First-principles data

Task: estimate the r2SCAN+rVV10 result for a surface Ta atom (bonded to 5 O, and to O of the adsorbate; 1.9 Å below the adsorbate-free surface's top heavy atom) beside reacted acetic acid (split into C2H3O2 (on Ta) and H (on O)) on amorphous Ta2O5 with 4.7 OH per nm² (coverage 0.79 per nm²) (remark: one small patch, and a learned potential made the glass; the surface is metastable, as it has a lower form; other products may be lower).
Answer: shortest bond length Ta-O 1.90 Å, longest bond length Ta-O 2.08 Å and bond length Ta-O (to the adsorbate) 2.06 Å

Q: What does r2SCAN ΔSCF on r2SCAN+rVV10 geometries give for an O atom (in C5CrO5; bonded to C; O-C 1.15 Å) of the adsorbed product of the step Cr(CO)6 → Cr(CO)5* + CO on hydroxylated monoclinic HfO2(-111) surface (2.3 terminal OH/nm², 2.3 bridging OH/nm²) (adsorbed at a surface density of 0.76 × 10¹⁴ per cm²) (remark: its lab check passed, but had no case like this; the product may have lower forms)?
A: The initial-state part of the O 1s shift (relative to the substrate's own line) is 2.02 eV.

Q: What does PBEsol ΔSCF on HSE06 geometries give for an O atom (bonded to 2 Si at 1.60 to 1.62 Å with an angle of 116°; 2.6 Å from the defect's centre; 4.1 Å into the amorphous Si2N2O from the other interface) at a Si dangling bond (backed by two N and one O) with added OH (charge 0; 3.9 Å into the amorphous Si2N2O from the interface) in a stack of Si2N2O on Si(001) (remark: atoms' shifts narrowly missed their lab check; one small model of the interface)?
A: The core-level O 1s binding-energy shift (relative to the same atom without the defect) is 0.40 eV, the initial-state part of the O 1s shift (relative to the same atom without the defect) is 0.41 eV and the final-state (screening) part of the O 1s shift (relative to the same atom without the defect) is -0.01 eV.

Q: What does ωB97X-D3(BJ) give for the protonolysis reaction Hf(OH)3F(g) + H2O(g) → Hf(OH)4(g) + HF(g)?
A: The Hf-F distance (reacting bond in the first reactant) is 1.93 Å, the Hf-F Mayer bond order (reacting bond in the first reactant) is 0.93, the Hirshfeld charge on the Hf in the first reactant is 0.92 e, the H-O distance (reacting bond in the second reactant) is 0.96 Å and the H-O Mayer bond order (reacting bond in the second reactant) is 1.00.

Task: estimate the r2SCAN+rVV10 on rescaled r2SCAN geometries result for interstitial Cl in TiAlN2 [I41/amd] (another low site, Cl takes a site of N and pushes that atom out, Cl next to 3 Al and 3 Ti and 5 N, host N displaced off the lattice sites, 0.10 Å from the nearest ideal N site) (remark: not checked against measurements; the small cell strains the interstitial, raising its energy).
Answer: relative energy (above r2SCAN's most stable site, which has Cl next to 3 Al and 3 Ti and 5 N, host N displaced off the lattice sites; without zero-point energy) 0.04 eV

Task: estimate the harmonic transition-state theory on r2SCAN+rVV10//rev-vdW-DF2 result for the reaction AlH3(N(CH3)3)* → AlH3* + N(CH3)3* on Al/Ni-terminated NiAl(110) precovered with 3.0 Me-amd per nm² (1.64 nm² cell, Me-amd: N,N'-dimethylacetamidinate) (remark: the same calculation in rev-vdW-DF2 missed its lab check on clean surfaces' barriers; getting through the layer probably has a higher barrier; may be too fast, as any rise to the separated fragments isn't counted).
Answer: log10 of the forward rate constant in s⁻¹ (200 °C) 8.8, log10 of the forward rate constant in s⁻¹ (300 °C) 9.1, log10 of the forward rate constant in s⁻¹ (400 °C) 9.2 and log10 of the reaction probability per collision from the gas (300 °C, if the layer doesn't block it) -3.4

Q: What does PBEsol on HSE06 geometries give for a calcium–hydrogen defect pair (Ca_Al–H_i) in corundum (aluminum(III) oxide) (charge +2, spin 1, about C1 symmetry, nucleus: H with 1 O at 0.99 Å, part of the defect, 6.44 Å from the atom with the most spin)?
A: The isotropic ¹H hyperfine coupling a is 0.17 MHz, the axial ¹H hyperfine coupling b (A∥ = a + 2b) is 0.48 MHz and the net spin on the atom (in its Voronoi cell) is 0.000 electrons.

Task: estimate the HSE06 + one-dimensional multiphonon theory result for technetium substituting for zirconium (Tc_Zr) in monoclinic zirconium(IV) oxide (total magnetic moment 2 μB for q = +1 and 3 μB for q = 0) (remark: the host also self-traps holes; from an extrapolated curve; depends on where the coupling is taken; such values missed their lab check badly, and real capture can be far faster).
Answer: direct multiphonon capture cross-section at 300 K (hole capture at charge 0) 7.9e-17 cm², direct multiphonon capture cross-section at 150 K (hole capture at charge 0) 5.5e-17 cm², direct multiphonon capture cross-section at 450 K (hole capture at charge 0) 1.2e-16 cm², direct multiphonon capture coefficient at 300 K (hole capture at charge 0) 5.1e-10 cm³/s and activation energy of the capture cross-section near 300 K (hole capture at charge 0) 0.02 eV

Q: What does RPBE//rev-vdW-DF2 give for the reaction AlCl2* + CuI* → AlCl2I* + Cu* on Al/Cu-terminated θ-CuAl2(101) (remark: the saddle is only one stage's, and another may be higher; DFT didn't follow the whole path)?
A: The activation barrier from the separately adsorbed reactants is 0.18 eV.

Q: What does DFT (r2SCAN) give for a gallium–magnesium defect pair (Ga_Si–Mg_Si) in α-quartz silicon(IV) oxide (net charge -1 e) (remark: such values missed their lab check)?
A: The initial-state O 1s binding-energy shift from the perfect crystal (one atom 3.1 Å from the defect's centre, the higher in value of 2 sorts there) is -1.40 eV, the initial-state Si 2p binding-energy shift from the perfect crystal (one atom 3.5 Å from the defect's centre) is -1.14 eV, the initial-state O 1s binding-energy shift from the perfect crystal (one atom 3.5 Å from the defect's centre) is -0.44 eV, the initial-state Si 2p binding-energy shift from the perfect crystal (one atom 3.8 Å from the defect's centre) is -0.89 eV, the initial-state Si 2p binding-energy shift from the perfect crystal (one atom 3.9 Å from the defect's centre, the lower in value of 2 sorts there) is -1.62 eV and the initial-state Si 2p binding-energy shift from the perfect crystal (one atom 3.9 Å from the defect's centre, the higher in value of 2 sorts there) is -1.05 eV.

Task: estimate the BEEF-vdW on rev-vdW-DF2 geometries result for an ordered monolayer of the carboxylic acid C7H6O2 (R-COOH → RCOO* + ½ H2, R = phenyl) on bare (100)-oriented TiC surface (coverage 3.57 molecules nm⁻², 1 per surface cell) (remark: not checked against measurements).
Answer: reaction energy per molecule (from the uncoated surface and the gas, negative if favourable) -1.07 eV and work function of the uncoated surface 4.66 eV

Task: estimate the DFT-PBEsol result for zincblende ZnO with 4.17% Si and 4.17% charge-compensating vacancies on the cation sublattice (fully relaxed Zn44Si2O48 supercell, one special quasi-random structure) (remark: not checked against measurements).
Answer: lattice constant a 4.534 Å

Q: What does PBEsol + non-self-consistent spin-orbit coupling on rescaled r2SCAN geometries give for a free-standing 1.33 nm diameter [010] nanowire of IrSi [Pnma] (32 atoms per repeat, as Ir16Si16, 300 K, current along the wire) (remark: not checked against measurements)?
A: The ballistic conductance (Fermi level shifted by -0.2 eV) is 9.26 G₀, the ballistic conductance (Fermi level shifted by -0.1 eV) is 9.62 G₀, the ballistic conductance (Fermi level shifted by +0.1 eV) is 10.9 G₀ and the ballistic conductance (Fermi level shifted by +0.2 eV) is 10.8 G₀.

Task: estimate the PW6B95-D3(BJ)//ωB97X-D3(BJ) result for the reactant complex of the gas-phase oxidative addition Ir(EtCp)(CO) + CH3CH2I → Ir(C2H5)(EtCp)I(CO) (S = 1) (remark: not checked against measurements; strong spin-orbit coupling is left out).
Answer: enthalpy at 298 K relative to the separated reactants -20.5 kJ/mol

Q: What does r2SCAN+rVV10//rev-vdW-DF2 give for the surface reaction Mo(NH)(PF3)4(ads) → Mo(PF3)4(ads) + NH(ads) on Mo/N-terminated β-Mo2N(001) (remark: this method puts whole depositions too far uphill; a bond is so stretched that an adsorbate may be little more than its pieces)?
A: The reaction energy (each species adsorbed separately) is -0.12 eV.

Task: estimate the rev-vdW-DF2 result for CH3CH(CH3)CH3 adsorbed on Al/Cu-terminated η2-CuAl(001) (axes b < c < a) (remark: this method missed its lab check on binding energies).
Answer: harmonic free energy of adsorption at 10 Pa (200 °C) 0.69 eV, harmonic free energy of adsorption at 10 Pa (300 °C) 0.91 eV and harmonic free energy of adsorption at 10 Pa (400 °C) 1.12 eV